compound & symmetry & case & theory & result & observed \\
\hline
orthorhombic CaMoO3 & Pnma, No. 62 & - & r2SCAN & density 5.16 g/cm³; energy above competing phases 35 meV/atom; cohesive energy 5.86 eV/atom; states at Fermi level 0.25 per eV per atom & density = 5.171 g/cm³ (perovskite type, X-ray cell volume) \\
orthorhombic PaMnGe & Pnma, No. 62 & - & r2SCAN & density 10.46 g/cm³; cohesive energy 4.92 eV/atom; states at Fermi level 0.675 per eV per atom & - \\
tetragonal LiAlC & P4/nmm, No. 129 & NM calculation & r2SCAN & density 2.34 g/cm³; cohesive energy 4.44 eV/atom & - \\
Pt5Zn2Ge & Pbam & - & r2SCAN & density 16.68 g/cm³; cohesive energy 4.91 eV/atom; states at Fermi level 0.161 per eV per atom & - \\